Relaxed structures from a DFT study of a neutral Te atom on Si's site in clean Si(001)-2×1

They can include metastable forms and reference structures, such as a clean host or a free molecule. Learned potentials proposed many of the starting structures, and made any amorphous part.

A slab (H32Si223Te), relaxed in r2SCAN+rVV10 with the first 64 atoms held:
256
Lattice="15.3748 0 0 0 15.3748 0 0 0 32.5" pbc="T T F"
H 1.133 1.922 6
H 2.711 1.922 6
H 4.977 1.922 6
H 6.554 1.922 6
H 8.82 1.922 6
H 10.398 1.922 6
H 12.664 1.922 6
H 14.242 1.922 6
H 1.133 5.766 6
H 2.711 5.766 6
H 4.977 5.766 6
H 6.554 5.766 6
H 8.82 5.766 6
H 10.398 5.766 6
H 12.664 5.766 6
H 14.242 5.766 6
H 1.133 9.609 6
H 2.711 9.609 6
H 4.977 9.609 6
H 6.554 9.609 6
H 8.82 9.609 6
H 10.398 9.609 6
H 12.664 9.609 6
H 14.242 9.609 6
H 1.133 13.453 6
H 2.711 13.453 6
H 4.977 13.453 6
H 6.554 13.453 6
H 8.82 13.453 6
H 10.398 13.453 6
H 12.664 13.453 6
H 14.242 13.453 6
Si 0 1.922 6.968
Si 3.844 1.922 6.968
Si 7.687 1.922 6.968
Si 11.531 1.922 6.968
Si 0 5.766 6.968
Si 3.844 5.766 6.968
Si 7.687 5.766 6.968
Si 11.531 5.766 6.968
Si 0 9.609 6.968
Si 3.844 9.609 6.968
Si 7.687 9.609 6.968
Si 11.531 9.609 6.968
Si 0 13.453 6.968
Si 3.844 13.453 6.968
Si 7.687 13.453 6.968
Si 11.531 13.453 6.968
Si 0 0 8.327
Si 3.844 0 8.327
Si 7.687 0 8.327
Si 11.531 0 8.327
Si 0 3.844 8.327
Si 3.844 3.844 8.327
Si 7.687 3.844 8.327
Si 11.531 3.844 8.327
Si 0 7.687 8.327
Si 3.844 7.687 8.327
Si 7.687 7.687 8.327
Si 11.531 7.687 8.327
Si 0 11.531 8.327
Si 3.844 11.531 8.327
Si 7.687 11.531 8.327
Si 11.531 11.531 8.327
Si 1.921 3.843 9.681
Si 5.765 3.842 9.687
Si 9.609 3.841 9.68
Si 13.453 3.843 9.688
Si 1.922 7.688 9.681
Si 5.765 7.689 9.687
Si 9.61 7.689 9.68
Si 13.453 7.688 9.688
Si 1.921 11.534 9.68
Si 5.766 11.533 9.688
Si 9.609 11.533 9.681
Si 13.453 11.534 9.687
Si 1.922 15.372 9.68
Si 5.766 15.373 9.688
Si 9.609 15.373 9.681
Si 13.453 15.372 9.688
Si 1.917 1.919 11.034
Si 5.764 1.92 11.05
Si 9.611 1.92 11.036
Si 13.457 1.919 11.048
Si 1.918 5.765 11.035
Si 5.761 5.765 11.046
Si 9.613 5.765 11.032
Si 13.457 5.765 11.049
Si 1.917 9.612 11.034
Si 5.764 9.611 11.049
Si 9.611 9.611 11.036
Si 13.458 9.612 11.047
Si 1.921 13.453 11.04
Si 9.61 13.453 11.04
Si 5.765 13.453 11.053
Si 13.454 13.453 11.053
Si 0.008 1.918 12.406
Si 3.831 1.911 12.398
Si 7.695 1.912 12.4
Si 11.527 1.911 12.397
Si 0.008 5.765 12.407
Si 3.833 5.765 12.4
Si 7.695 5.765 12.39
Si 11.525 5.765 12.399
Si 0.008 9.613 12.406
Si 3.831 9.621 12.397
Si 7.695 9.618 12.4
Si 11.528 9.621 12.396
Si 0.008 13.453 12.406
Si 3.835 13.453 12.406
Si 7.695 13.453 12.405
Si 11.524 13.453 12.405
Si 3.813 3.837 13.75
Si 7.703 3.845 13.748
Si 11.543 3.837 13.749
Si 3.807 7.695 13.749
Si 7.697 7.685 13.748
Si 11.539 7.695 13.746
Si 0.015 3.841 13.764
Si 0.01 7.689 13.764
Si 0.015 11.532 13.767
Si 3.83 11.533 13.769
Si 7.702 11.533 13.769
Si 11.526 11.534 13.768
Si 0.01 15.372 13.768
Si 3.825 15.373 13.769
Si 7.696 15.372 13.77
Si 11.52 15.373 13.768
Si 5.761 3.796 15.068
Si 9.621 3.795 15.12
Si 13.462 3.837 15.106
Si 5.754 7.734 15.067
Si 9.616 7.737 15.117
Si 13.455 7.695 15.105
Si 5.768 11.538 15.1
Si 13.459 11.535 15.104
Si 5.76 15.368 15.101
Si 13.452 15.371 15.104
Si 1.92 3.836 15.158
Si 1.914 7.694 15.158
Si 1.923 11.534 15.156
Si 9.614 11.539 15.15
Si 1.916 15.371 15.157
Si 9.607 15.367 15.151
Si 5.556 5.765 16.312
Si 9.819 5.768 16.382
Si 13.473 5.766 16.443
Si 1.915 1.916 16.529
Si 5.748 1.908 16.464
Si 9.625 1.906 16.536
Si 13.46 1.916 16.455
Si 1.9 5.765 16.519
Si 1.915 9.614 16.528
Si 5.747 9.622 16.463
Si 9.626 9.624 16.534
Si 13.459 9.615 16.455
Si 1.918 13.452 16.532
Si 5.76 13.452 16.461
Si 9.613 13.453 16.534
Si 13.455 13.453 16.458
Si 7.65 1.866 17.835
Si 7.65 9.66 17.83
Si 7.648 13.451 17.849
Si 3.869 1.909 17.86
Si 11.582 1.908 17.856
Si 15.337 1.917 17.859
Si 3.83 5.764 17.888
Te 7.644 5.767 17.865
Si 11.623 5.766 17.89
Si 15.335 5.764 17.867
Si 3.869 9.62 17.859
Si 11.581 9.622 17.857
Si 15.336 9.613 17.859
Si 3.877 13.452 17.856
Si 11.573 13.453 17.855
Si 15.336 13.452 17.857
Si 3.869 3.825 19.221
Si 11.583 3.824 19.217
Si 15.306 3.837 19.22
Si 3.906 7.704 19.221
Si 11.617 7.707 19.221
Si 15.341 7.691 19.217
Si 3.871 11.537 19.222
Si 11.569 11.538 19.222
Si 15.302 11.533 19.221
Si 7.614 11.551 19.235
Si 7.651 15.349 19.236
Si 3.909 15.366 19.226
Si 11.605 15.367 19.224
Si 15.339 15.371 19.218
Si 7.629 3.616 19.396
Si 7.668 7.911 19.39
Si 1.897 3.84 20.482
Si 9.644 3.841 20.521
Si 1.936 7.688 20.478
Si 9.682 7.698 20.524
Si 1.897 11.532 20.473
Si 9.594 11.54 20.472
Si 1.937 15.37 20.473
Si 9.634 15.371 20.472
Si 5.689 3.83 20.744
Si 13.437 3.84 20.697
Si 5.743 7.696 20.74
Si 13.488 7.689 20.698
Si 5.73 11.535 20.694
Si 13.429 11.531 20.691
Si 5.781 15.368 20.696
Si 13.48 15.371 20.69
Si 1.92 1.913 21.803
Si 9.61 1.897 21.824
Si 1.923 5.765 21.8
Si 9.6 5.768 21.834
Si 1.922 9.613 21.8
Si 9.609 9.643 21.829
Si 1.919 13.451 21.802
Si 9.605 13.456 21.806
Si 5.753 1.895 22.123
Si 13.455 1.915 22.092
Si 5.765 5.764 22.124
Si 13.455 5.764 22.091
Si 5.751 9.634 22.121
Si 13.454 9.612 22.093
Si 5.757 13.45 22.101
Si 13.452 13.452 22.09
Si 3.717 1.807 23.345
Si 11.43 1.812 23.337
Si 0.109 2.019 23.327
Si 7.796 2.018 23.339
Si 0.111 5.664 23.325
Si 3.72 5.867 23.338
Si 11.429 5.861 23.337
Si 3.716 9.51 23.344
Si 11.431 9.51 23.342
Si 0.11 9.71 23.326
Si 7.792 9.71 23.342
Si 0.106 13.35 23.323
Si 7.793 13.347 23.329
Si 3.723 13.554 23.335
Si 11.422 13.551 23.322
Si 7.796 5.659 23.353
Si 2.858 3.839 24.061
Si 10.553 3.837 24.053
Si 0.981 7.686 24.054
Si 8.663 7.688 24.064
Si 2.849 11.536 24.066
Si 10.548 11.531 24.052
Si 0.975 15.37 24.058
Si 8.663 15.366 24.059
Si 0.636 3.842 24.766
Si 8.337 3.833 24.784
Si 3.198 7.686 24.786
Si 10.885 7.685 24.769
Si 0.627 11.531 24.769
Si 8.331 11.533 24.775
Si 3.192 15.364 24.789
Si 10.886 15.365 24.766

A slab (H32Si223Te), relaxed in r2SCAN+rVV10 with the first 64 atoms held:
256
Lattice="15.3748 0 0 0 15.3748 0 0 0 32.5" pbc="T T F"
H 1.133 1.922 6
H 2.711 1.922 6
H 4.977 1.922 6
H 6.554 1.922 6
H 8.82 1.922 6
H 10.398 1.922 6
H 12.664 1.922 6
H 14.242 1.922 6
H 1.133 5.766 6
H 2.711 5.766 6
H 4.977 5.766 6
H 6.554 5.766 6
H 8.82 5.766 6
H 10.398 5.766 6
H 12.664 5.766 6
H 14.242 5.766 6
H 1.133 9.609 6
H 2.711 9.609 6
H 4.977 9.609 6
H 6.554 9.609 6
H 8.82 9.609 6
H 10.398 9.609 6
H 12.664 9.609 6
H 14.242 9.609 6
H 1.133 13.453 6
H 2.711 13.453 6
H 4.977 13.453 6
H 6.554 13.453 6
H 8.82 13.453 6
H 10.398 13.453 6
H 12.664 13.453 6
H 14.242 13.453 6
Si 0 1.922 6.968
Si 3.844 1.922 6.968
Si 7.687 1.922 6.968
Si 11.531 1.922 6.968
Si 0 5.766 6.968
Si 3.844 5.766 6.968
Si 7.687 5.766 6.968
Si 11.531 5.766 6.968
Si 0 9.609 6.968
Si 3.844 9.609 6.968
Si 7.687 9.609 6.968
Si 11.531 9.609 6.968
Si 0 13.453 6.968
Si 3.844 13.453 6.968
Si 7.687 13.453 6.968
Si 11.531 13.453 6.968
Si 0 0 8.327
Si 3.844 0 8.327
Si 7.687 0 8.327
Si 11.531 0 8.327
Si 0 3.844 8.327
Si 3.844 3.844 8.327
Si 7.687 3.844 8.327
Si 11.531 3.844 8.327
Si 0 7.687 8.327
Si 3.844 7.687 8.327
Si 7.687 7.687 8.327
Si 11.531 7.687 8.327
Si 0 11.531 8.327
Si 3.844 11.531 8.327
Si 7.687 11.531 8.327
Si 11.531 11.531 8.327
Si 1.922 0 9.682
Si 5.765 0.001 9.689
Si 9.61 -0.001 9.682
Si 13.453 0 9.69
Si 1.922 3.841 9.684
Si 5.762 3.825 9.682
Si 9.612 3.825 9.675
Si 13.453 3.84 9.692
Si 1.922 7.688 9.686
Si 5.767 7.688 9.684
Si 9.607 7.686 9.678
Si 13.452 7.687 9.694
Si 1.922 11.535 9.684
Si 9.612 11.549 9.676
Si 13.453 11.533 9.692
Si 5.762 11.552 9.68
Si 1.92 1.92 11.042
Si 9.616 1.916 11.049
Si 1.915 5.764 11.04
Si 5.721 5.755 11.028
Si 9.654 5.755 11.015
Si 1.914 9.612 11.039
Si 5.719 9.622 11.024
Si 9.652 9.618 11.017
Si 1.92 13.455 11.043
Si 9.615 13.458 11.049
Si 5.763 1.917 11.062
Si 13.457 1.92 11.056
Si 13.46 5.764 11.055
Si 13.458 9.61 11.055
Si 5.762 13.459 11.062
Si 13.457 13.454 11.056
Si 7.693 5.544 12.265
Si 7.687 9.833 12.262
Si 0.01 1.92 12.412
Si 3.832 1.916 12.412
Si 7.698 1.904 12.407
Si 11.531 1.915 12.413
Si 0.009 5.762 12.417
Si 3.821 5.751 12.419
Si 11.537 5.752 12.421
Si 0.007 9.613 12.416
Si 3.821 9.624 12.417
Si 11.537 9.621 12.421
Si 0.01 13.455 12.413
Si 3.831 13.459 12.413
Si 7.697 13.473 12.408
Si 11.53 13.458 12.413
Si 0.018 0 13.776
Si 3.833 0.001 13.78
Si 7.706 0.001 13.79
Si 11.529 -0.001 13.781
Si 0.012 3.839 13.775
Si 3.819 3.832 13.778
Si 7.7 3.792 13.81
Si 11.528 3.832 13.78
Si 0.019 7.687 13.769
Si 3.785 7.688 13.754
Te 7.714 7.689 13.788
Si 11.579 7.686 13.762
Si 0.011 11.535 13.775
Si 3.82 11.542 13.778
Si 11.528 11.541 13.779
Si 7.699 11.583 13.809
Si 5.767 0.001 15.115
Si 13.463 0 15.115
Si 5.749 3.83 15.115
Si 13.459 3.838 15.118
Si 13.483 7.688 15.13
Si 5.749 11.545 15.116
Si 13.459 11.535 15.118
Si 1.925 0 15.167
Si 1.914 3.839 15.17
Si 9.624 3.831 15.172
Si 1.909 7.686 15.18
Si 1.914 11.536 15.17
Si 9.624 11.542 15.171
Si 9.622 15.373 15.169
Si 5.541 7.691 15.287
Si 9.87 7.681 15.362
Si 1.923 1.918 16.543
Si 5.767 1.915 16.475
Si 13.459 1.918 16.468
Si 5.763 5.717 16.508
Si 1.923 5.759 16.541
Si 13.463 5.759 16.468
Si 1.922 9.616 16.543
Si 13.461 9.616 16.468
Si 5.761 9.661 16.511
Si 1.923 13.457 16.541
Si 5.767 13.461 16.475
Si 9.616 13.459 16.549
Si 13.459 13.456 16.468
Si 9.617 1.913 16.552
Si 9.63 5.712 16.593
Si 9.629 9.657 16.591
Si 3.882 1.92 17.868
Si 7.653 1.921 17.867
Si 11.581 1.918 17.87
Si 15.34 1.92 17.868
Si 3.868 5.758 17.886
Si 7.655 5.763 17.887
Si 11.601 5.755 17.892
Si 15.342 5.761 17.87
Si 3.866 9.62 17.889
Si 7.654 9.609 17.887
Si 11.6 9.62 17.892
Si 15.34 9.612 17.87
Si 3.881 13.457 17.867
Si 7.653 13.452 17.866
Si 11.579 13.456 17.869
Si 15.34 13.453 17.867
Si 3.88 0 19.229
Si 7.615 -0.002 19.229
Si 11.572 0 19.23
Si 15.301 -0.001 19.229
Si 3.923 3.833 19.241
Si 7.662 3.835 19.236
Si 11.625 3.83 19.245
Si 15.347 3.84 19.229
Si 3.881 7.688 19.233
Si 7.616 7.686 19.241
Si 11.572 7.687 19.236
Si 15.301 7.687 19.226
Si 3.92 11.546 19.241
Si 7.661 11.538 19.236
Si 11.623 11.545 19.244
Si 15.346 11.534 19.229
Si 1.899 0 20.473
Si 9.59 0 20.471
Si 1.948 3.841 20.479
Si 9.645 3.841 20.478
Si 1.898 7.687 20.473
Si 9.592 7.687 20.479
Si 1.947 11.535 20.481
Si 9.644 11.532 20.478
Si 5.742 0 20.7
Si 13.432 -0.001 20.704
Si 5.8 3.841 20.706
Si 13.497 3.839 20.713
Si 5.74 7.687 20.707
Si 13.433 7.687 20.707
Si 5.799 11.534 20.706
Si 13.496 11.535 20.713
Si 1.928 1.918 21.808
Si 9.618 1.918 21.805
Si 1.927 5.765 21.802
Si 9.616 5.763 21.804
Si 1.928 9.609 21.804
Si 9.615 9.611 21.806
Si 1.926 13.457 21.806
Si 9.617 13.456 21.802
Si 5.774 1.919 22.103
Si 13.464 1.917 22.109
Si 5.773 5.763 22.104
Si 13.461 5.765 22.106
Si 5.773 9.611 22.103
Si 13.461 9.61 22.106
Si 5.773 13.456 22.104
Si 13.463 13.456 22.11
Si 0.121 1.811 23.343
Si 7.807 1.813 23.335
Si 3.741 2.027 23.337
Si 11.428 2.025 23.337
Si 3.739 5.663 23.334
Si 11.426 5.661 23.336
Si 0.12 5.871 23.338
Si 7.806 5.87 23.337
Si 0.119 9.502 23.34
Si 7.804 9.503 23.338
Si 3.739 9.715 23.334
Si 11.427 9.715 23.337
Si 11.426 13.349 23.335
Si 3.74 13.352 23.335
Si 0.121 13.562 23.342
Si 7.807 13.56 23.334
Si 2.871 0.002 24.078
Si 10.552 0 24.07
Si 0.997 3.842 24.063
Si 8.678 3.843 24.064
Si 2.865 7.689 24.068
Si 10.549 7.688 24.065
Si 0.999 11.53 24.061
Si 8.677 11.53 24.064
Si 0.653 -0.001 24.793
Si 8.332 -0.001 24.788
Si 3.215 3.846 24.782
Si 10.897 3.844 24.781
Si 0.647 7.686 24.788
Si 8.33 7.686 24.786
Si 3.216 11.533 24.781
Si 10.896 11.533 24.783

A slab (H32Si223Te), relaxed in r2SCAN+rVV10 with the first 64 atoms held:
256
Lattice="15.3748 0 0 0 15.3748 0 0 0 32.5" pbc="T T F"
H 1.133 1.922 6
H 2.711 1.922 6
H 4.977 1.922 6
H 6.554 1.922 6
H 8.82 1.922 6
H 10.398 1.922 6
H 12.664 1.922 6
H 14.242 1.922 6
H 1.133 5.766 6
H 2.711 5.766 6
H 4.977 5.766 6
H 6.554 5.766 6
H 8.82 5.766 6
H 10.398 5.766 6
H 12.664 5.766 6
H 14.242 5.766 6
H 1.133 9.609 6
H 2.711 9.609 6
H 4.977 9.609 6
H 6.554 9.609 6
H 8.82 9.609 6
H 10.398 9.609 6
H 12.664 9.609 6
H 14.242 9.609 6
H 1.133 13.453 6
H 2.711 13.453 6
H 4.977 13.453 6
H 6.554 13.453 6
H 8.82 13.453 6
H 10.398 13.453 6
H 12.664 13.453 6
H 14.242 13.453 6
Si 0 1.922 6.968
Si 3.844 1.922 6.968
Si 7.687 1.922 6.968
Si 11.531 1.922 6.968
Si 0 5.766 6.968
Si 3.844 5.766 6.968
Si 7.687 5.766 6.968
Si 11.531 5.766 6.968
Si 0 9.609 6.968
Si 3.844 9.609 6.968
Si 7.687 9.609 6.968
Si 11.531 9.609 6.968
Si 0 13.453 6.968
Si 3.844 13.453 6.968
Si 7.687 13.453 6.968
Si 11.531 13.453 6.968
Si 0 0 8.327
Si 3.844 0 8.327
Si 7.687 0 8.327
Si 11.531 0 8.327
Si 0 3.844 8.327
Si 3.844 3.844 8.327
Si 7.687 3.844 8.327
Si 11.531 3.844 8.327
Si 0 7.687 8.327
Si 3.844 7.687 8.327
Si 7.687 7.687 8.327
Si 11.531 7.687 8.327
Si 0 11.531 8.327
Si 3.844 11.531 8.327
Si 7.687 11.531 8.327
Si 11.531 11.531 8.327
Si 1.922 0 9.683
Si 5.765 0.001 9.69
Si 9.61 -0.001 9.683
Si 13.453 0 9.69
Si 1.922 3.841 9.684
Si 5.762 3.826 9.682
Si 9.613 3.825 9.674
Si 13.453 3.84 9.692
Si 1.923 7.688 9.686
Si 5.767 7.688 9.684
Si 9.608 7.687 9.678
Si 13.452 7.687 9.694
Si 1.921 11.535 9.684
Si 9.613 11.549 9.675
Si 13.453 11.533 9.692
Si 5.762 11.551 9.681
Si 1.92 1.92 11.042
Si 9.615 1.916 11.049
Si 1.915 5.764 11.04
Si 5.722 5.755 11.027
Si 9.653 5.754 11.013
Si 1.915 9.612 11.04
Si 5.72 9.622 11.025
Si 9.651 9.62 11.016
Si 1.92 13.455 11.042
Si 9.614 13.458 11.049
Si 5.763 1.917 11.062
Si 13.456 1.92 11.057
Si 13.46 5.763 11.054
Si 13.458 9.61 11.055
Si 5.762 13.459 11.062
Si 13.456 13.454 11.056
Si 7.694 5.533 12.257
Si 7.689 9.842 12.256
Si 0.009 1.919 12.413
Si 3.832 1.917 12.413
Si 7.697 1.902 12.41
Si 11.529 1.916 12.414
Si 0.01 5.762 12.416
Si 3.822 5.753 12.418
Si 11.536 5.753 12.419
Si 0.008 9.612 12.417
Si 3.822 9.623 12.417
Si 11.535 9.62 12.421
Si 0.009 13.455 12.413
Si 3.831 13.459 12.413
Si 7.696 13.472 12.409
Si 11.528 13.457 12.413
Si 0.011 -0.001 13.778
Si 3.826 0 13.78
Si 7.698 0 13.79
Si 11.52 -0.001 13.78
Si 0.018 3.84 13.775
Si 3.826 3.834 13.779
Si 7.705 3.791 13.807
Si 11.532 3.834 13.78
Si 0.013 7.687 13.771
Si 3.778 7.688 13.755
Te 7.705 7.688 13.787
Si 11.568 7.686 13.76
Si 0.017 11.534 13.775
Si 3.826 11.542 13.779
Si 11.532 11.541 13.78
Si 7.704 11.584 13.808
Si 5.757 0.001 15.116
Si 13.452 -0.001 15.115
Si 5.757 3.832 15.116
Si 13.465 3.839 15.118
Si 13.472 7.687 15.127
Si 5.757 11.545 15.117
Si 13.465 11.535 15.118
Si 1.917 0 15.168
Si 1.921 3.839 15.171
Si 9.629 3.831 15.173
Si 1.901 7.687 15.18
Si 1.921 11.536 15.171
Si 9.629 11.542 15.172
Si 9.612 15.373 15.17
Si 5.531 7.691 15.288
Si 9.858 7.682 15.358
Si 1.923 1.918 16.543
Si 5.765 1.916 16.475
Si 13.457 1.918 16.468
Si 5.759 5.719 16.509
Si 1.922 5.759 16.544
Si 13.46 5.759 16.468
Si 1.921 9.615 16.543
Si 13.459 9.615 16.468
Si 5.757 9.659 16.511
Si 1.922 13.456 16.544
Si 5.764 13.461 16.476
Si 13.456 13.455 16.469
Si 9.615 1.914 16.551
Si 9.627 5.714 16.593
Si 9.626 9.656 16.59
Si 9.614 13.459 16.551
Si 3.88 1.92 17.87
Si 7.651 1.92 17.868
Si 11.578 1.919 17.87
Si 15.338 1.92 17.867
Si 3.866 5.755 17.891
Si 7.652 5.764 17.889
Si 11.599 5.752 17.893
Si 15.339 5.762 17.871
Si 3.864 9.619 17.891
Si 7.652 9.61 17.887
Si 11.596 9.62 17.891
Si 15.338 9.612 17.87
Si 3.88 13.455 17.871
Si 7.65 13.454 17.868
Si 11.577 13.454 17.87
Si 15.337 13.454 17.868
Si 3.924 0 19.232
Si 7.656 0 19.231
Si 11.612 -0.001 19.231
Si 15.344 0 19.228
Si 3.875 3.832 19.245
Si 7.614 3.834 19.238
Si 11.578 3.83 19.246
Si 15.299 3.839 19.23
Si 3.925 7.687 19.236
Si 7.657 7.688 19.244
Si 11.613 7.687 19.236
Si 15.343 7.687 19.227
Si 3.873 11.543 19.246
Si 7.612 11.539 19.238
Si 11.575 11.543 19.245
Si 15.299 11.534 19.23
Si 1.949 0.002 20.473
Si 9.638 -0.001 20.473
Si 1.891 3.84 20.482
Si 9.59 3.841 20.479
Si 1.948 7.687 20.474
Si 9.641 7.687 20.481
Si 1.89 11.537 20.482
Si 9.588 11.534 20.48
Si 5.796 -0.001 20.705
Si 13.486 -0.001 20.703
Si 5.74 3.84 20.71
Si 13.436 3.837 20.714
Si 5.794 7.688 20.713
Si 13.488 7.685 20.706
Si 5.739 11.533 20.71
Si 13.435 11.534 20.712
Si 1.921 1.918 21.809
Si 9.613 1.918 21.805
Si 1.923 5.766 21.805
Si 9.613 5.763 21.808
Si 1.924 9.61 21.803
Si 9.613 9.611 21.807
Si 1.921 13.46 21.809
Si 9.613 13.456 21.808
Si 5.77 1.918 22.109
Si 13.46 1.915 22.111
Si 5.769 5.763 22.109
Si 13.458 5.764 22.108
Si 5.769 9.611 22.11
Si 13.457 9.608 22.106
Si 5.77 13.454 22.11
Si 13.459 13.457 22.108
Si 3.734 1.815 23.34
Si 11.424 1.814 23.339
Si 0.115 2.021 23.346
Si 7.805 2.022 23.34
Si 0.115 5.659 23.343
Si 7.803 5.658 23.341
Si 3.734 5.87 23.339
Si 11.423 5.869 23.34
Si 3.732 9.506 23.339
Si 11.425 9.505 23.339
Si 0.116 9.707 23.339
Si 7.805 9.716 23.341
Si 7.804 13.348 23.344
Si 0.113 13.352 23.346
Si 3.734 13.558 23.341
Si 11.425 13.561 23.34
Si 2.858 3.843 24.072
Si 10.551 3.842 24.07
Si 0.996 7.683 24.075
Si 8.673 7.686 24.072
Si 2.854 11.532 24.072
Si 10.557 11.533 24.072
Si 0.991 15.372 24.086
Si 8.68 15.373 24.076
Si 3.214 0 24.794
Si 10.9 0.001 24.792
Si 0.64 3.84 24.792
Si 8.331 3.84 24.787
Si 3.216 7.688 24.791
Si 10.893 7.688 24.785
Si 0.634 11.528 24.784
Si 8.338 11.531 24.789
